Simulation summary

orthorhombic SnGeO4 [Cmmm, no. 65] by r2SCAN shifted to the HSE06 gap → long-wavelength index of refraction 1.94, high-frequency relative permittivity 3.77, n(589 nm) 1.98, long-wavelength refractive-index anisotropy 0.077, optical anisotropy Δn (589 nm) 0.074, Abbe number (ν_d) 36
tetragonal NaLi3(NH2)4 [I-4, no. 82] by r2SCAN shifted to the HSE06 gap → long-wavelength index of refraction 1.56, high-frequency relative permittivity 2.42, n(589 nm) 1.58, long-wavelength refractive-index anisotropy 0.012, optical anisotropy Δn (589 nm) 0.015, Abbe number (ν_d) 35
tetragonal Tl2HgSnS4 [I-42m, no. 121] by r2SCAN+rVV10 shifted to the HSE06 gap → long-wavelength index of refraction 2.80, high-frequency relative permittivity 7.81, n(589 nm) 3.15, long-wavelength refractive-index anisotropy 0.183, optical anisotropy Δn (589 nm) 0.131, photon energy hν at the 1 per micron onset of direct absorption 2.35 eV
Ba2AuScO6 [R-3m] by r2SCAN shifted to the HSE06 gap → long-wavelength index of refraction 2.24, high-frequency relative permittivity 5.02, n(589 nm) 2.34, long-wavelength refractive-index anisotropy 0.071, optical anisotropy Δn (589 nm) 0.089, Abbe number (ν_d) 16
monoclinic KTh2V3O12 [C2/c, no. 15] by r2SCAN shifted to the HSE06 gap → long-wavelength index of refraction 2.02, high-frequency relative permittivity 4.07, n(589 nm) 2.07, long-wavelength refractive-index anisotropy 0.120, optical anisotropy Δn (589 nm) 0.132, Abbe number (ν_d) 28
Ba2Sc2O5 [Pnma] by r2SCAN shifted to the HSE06 gap → long-wavelength index of refraction 1.94, high-frequency relative permittivity 3.77, n(589 nm) 1.98, long-wavelength refractive-index anisotropy 0.021, optical anisotropy Δn (589 nm) 0.023, Abbe number (ν_d) 34
monoclinic AsPSe4 [C2/c, no. 15] by r2SCAN+rVV10 shifted to the HSE06 gap → long-wavelength index of refraction 2.91, high-frequency relative permittivity 8.49, n(589 nm) 3.75, long-wavelength refractive-index anisotropy 0.826, optical anisotropy Δn (589 nm) 1.565, photon energy hν at the 1 per micron onset of direct absorption 1.82 eV
monoclinic CrTaO4 [P2/c, no. 13] by r2SCAN+U shifted to the HSE06 gap → long-wavelength index of refraction 2.20, high-frequency relative permittivity 4.84, n(589 nm) 2.26, long-wavelength refractive-index anisotropy 0.071, optical anisotropy Δn (589 nm) 0.075, Abbe number (ν_d) 29
monoclinic Li2Co(CO3)2·4H2O [C2/c, no. 15] by r2SCAN+U+rVV10 shifted to the HSE06 gap → long-wavelength index of refraction 1.58, high-frequency relative permittivity 2.49, n(589 nm) 1.59, long-wavelength refractive-index anisotropy 0.107, optical anisotropy Δn (589 nm) 0.112, Abbe number (ν_d) 62
tetragonal RbKEu2Bi2 [P4mm, no. 99] by r2SCAN+rVV10 shifted to the HSE06 gap → long-wavelength index of refraction 2.60, high-frequency relative permittivity 6.77, n(589 nm) 2.62, long-wavelength refractive-index anisotropy 0.192, optical anisotropy Δn (589 nm) 0.015, photon energy hν at the 1 per micron onset of direct absorption 1.29 eV
tetragonal Tl6SCl4 [P4/mnc, no. 128] by r2SCAN+rVV10 shifted to the HSE06 gap → long-wavelength index of refraction 2.51, high-frequency relative permittivity 6.30, n(589 nm) 2.79, long-wavelength refractive-index anisotropy 0.122, optical anisotropy Δn (589 nm) 0.318, photon energy hν at the 1 per micron onset of direct absorption 2.32 eV
FrGdS4 [P4/nbm] by r2SCAN+rVV10 shifted to the HSE06 gap → long-wavelength index of refraction 2.35, high-frequency relative permittivity 5.52, n(589 nm) 2.48, long-wavelength refractive-index anisotropy 0.268, optical anisotropy Δn (589 nm) 0.321, photon energy hν at the 1 per micron onset of direct absorption 2.88 eV
monoclinic YBiCl6 [C2, no. 5] by r2SCAN shifted to the HSE06 gap + SOC → long-wavelength index of refraction 1.93, high-frequency relative permittivity 3.73, n(589 nm) 2.01, long-wavelength refractive-index anisotropy 0.069, optical anisotropy Δn (589 nm) 0.079, Abbe number (ν_d) 16
monoclinic CaTaBO5 [C2/c, no. 15] by r2SCAN shifted to the HSE06 gap → long-wavelength index of refraction 1.96, high-frequency relative permittivity 3.86, n(589 nm) 2.00, long-wavelength refractive-index anisotropy 0.036, optical anisotropy Δn (589 nm) 0.037, Abbe number (ν_d) 35
monoclinic LaBiO4 [C2/c, no. 15] by r2SCAN shifted to the HSE06 gap → long-wavelength index of refraction 2.18, high-frequency relative permittivity 4.74, n(589 nm) 2.30, long-wavelength refractive-index anisotropy 0.074, optical anisotropy Δn (589 nm) 0.080, photon energy hν at the 1 per micron onset of direct absorption 2.62 eV
triclinic RaLuFe4O7 [P1, no. 1] by r2SCAN+U shifted to the HSE06 gap → long-wavelength index of refraction 2.09, high-frequency relative permittivity 4.35, n(589 nm) 2.28, long-wavelength refractive-index anisotropy 0.052, optical anisotropy Δn (589 nm) 0.266, photon energy hν at the 1 per micron onset of direct absorption 2.18 eV
C5H9EuN2O8 [C2221] by r2SCAN+rVV10 shifted to the HSE06 gap → long-wavelength index of refraction 1.56, high-frequency relative permittivity 2.44, n(589 nm) 1.58, long-wavelength refractive-index anisotropy 0.058, optical anisotropy Δn (589 nm) 0.063, Abbe number (ν_d) 32
monoclinic PbTiF5 [C2/c, no. 15] by r2SCAN+U shifted to the HSE06 gap → long-wavelength index of refraction 1.59, high-frequency relative permittivity 2.53, n(589 nm) 1.61, long-wavelength refractive-index anisotropy 0.036, optical anisotropy Δn (589 nm) 0.037, Abbe number (ν_d) 44
C11H10Cl2N2O9 [P21212] by r2SCAN+rVV10 shifted to the HSE06 gap → long-wavelength index of refraction 1.71, high-frequency relative permittivity 2.94, n(589 nm) 1.75, long-wavelength refractive-index anisotropy 0.051, optical anisotropy Δn (589 nm) 0.057, Abbe number (ν_d) 30
rhombohedral BaPtF [R-3m, no. 166] by r2SCAN shifted to the HSE06 gap + SOC → long-wavelength index of refraction 3.16, high-frequency relative permittivity 9.97, n(589 nm) 3.31, long-wavelength refractive-index anisotropy 1.255, optical anisotropy Δn (589 nm) 1.307, photon energy hν at the 1 per micron onset of direct absorption 1.39 eV
monoclinic K2InUBr6 [C2/m, no. 12] by r2SCAN+U shifted to the HSE06 gap → long-wavelength index of refraction 1.81, high-frequency relative permittivity 3.29, n(589 nm) 1.89, long-wavelength refractive-index anisotropy 0.015, optical anisotropy Δn (589 nm) 0.014, Abbe number (ν_d) 12
monoclinic Cs(NH3)OH [P21/c, no. 14] by r2SCAN+rVV10 shifted to the HSE06 gap → long-wavelength index of refraction 1.64, high-frequency relative permittivity 2.69, n(589 nm) 1.66, long-wavelength refractive-index anisotropy 0.006, optical anisotropy Δn (589 nm) 0.005, Abbe number (ν_d) 54
orthorhombic Sr2CaMoN4 [Pmn21, no. 31] by r2SCAN shifted to the HSE06 gap → long-wavelength index of refraction 2.28, high-frequency relative permittivity 5.18, n(589 nm) 2.40, long-wavelength refractive-index anisotropy 0.041, optical anisotropy Δn (589 nm) 0.053, Abbe number (ν_d) 14
monoclinic C10H8MnO6 [C2/c, no. 15] by r2SCAN+rVV10 shifted to the HSE06 gap → long-wavelength index of refraction 1.74, high-frequency relative permittivity 3.01, n(589 nm) 1.79, long-wavelength refractive-index anisotropy 0.291, optical anisotropy Δn (589 nm) 0.346, Abbe number (ν_d) 14
tetragonal KVCl2F [P4/mmm, no. 123] by r2SCAN+U shifted to the HSE06 gap → long-wavelength index of refraction 1.67, high-frequency relative permittivity 2.80, n(589 nm) 1.69, long-wavelength refractive-index anisotropy 0.085, optical anisotropy Δn (589 nm) 0.092, Abbe number (ν_d) 47
cubic Mg6PdO8 [Fm-3m, no. 225] by r2SCAN shifted to the HSE06 gap → long-wavelength index of refraction 1.92, high-frequency relative permittivity 3.70, n(589 nm) 1.98, Abbe number (ν_d) 24, photon energy hν at the 1 per micron onset of direct absorption 4.38 eV, theoretical E_onset − E_g 0.42 eV
TlGaP2S7 [C2] by r2SCAN shifted to the HSE06 gap → long-wavelength index of refraction 2.38, high-frequency relative permittivity 5.66, n(589 nm) 2.51, long-wavelength refractive-index anisotropy 0.131, optical anisotropy Δn (589 nm) 0.172, Abbe number (ν_d) 13
C11H16N2O6Zn [P1] by r2SCAN+rVV10 shifted to the HSE06 gap → long-wavelength index of refraction 1.66, high-frequency relative permittivity 2.75, n(589 nm) 1.68, long-wavelength refractive-index anisotropy 0.206, optical anisotropy Δn (589 nm) 0.222, Abbe number (ν_d) 43
orthorhombic RaPb(SO4)2 [Pmc21, no. 26] by r2SCAN shifted to the HSE06 gap + SOC → long-wavelength index of refraction 1.79, high-frequency relative permittivity 3.21, n(589 nm) 1.82, long-wavelength refractive-index anisotropy 0.011, optical anisotropy Δn (589 nm) 0.011, Abbe number (ν_d) 46
Cs4AuI3 [Cmmm] by r2SCAN+rVV10 shifted to the HSE06 gap → long-wavelength index of refraction 1.79, high-frequency relative permittivity 3.22, n(589 nm) 1.86, long-wavelength refractive-index anisotropy 0.001, optical anisotropy Δn (589 nm) 0.002, Abbe number (ν_d) 16
CsCu3Sc2S5 [Cmcm] by r2SCAN shifted to the HSE06 gap → long-wavelength index of refraction 2.73, high-frequency relative permittivity 7.44, n(589 nm) 3.09, long-wavelength refractive-index anisotropy 0.101, optical anisotropy Δn (589 nm) 0.192, photon energy hν at the 1 per micron onset of direct absorption 2.34 eV
monoclinic PbPtBr6 [C2/c, no. 15] by r2SCAN+rVV10 shifted to the HSE06 gap → long-wavelength index of refraction 2.44, high-frequency relative permittivity 5.97, n(589 nm) 2.73, long-wavelength refractive-index anisotropy 0.074, optical anisotropy Δn (589 nm) 0.137, photon energy hν at the 1 per micron onset of direct absorption 2.60 eV